First-principles data

| Compound | Functional | Remark | Acceptor binding energy [eV] |
|---|---|---|---|
| Cu2O, doped with 10^19.6 cm⁻³ N, grown at 1100 °C with anion share 1 and 10^−0.5 bar of hydrogen, annealed at 550 °C | VASP (PBEsol with hybrid band edges) | hydrogen from H2 or its compound with the anion, whichever gives it the lower chemical potential | 0.512 |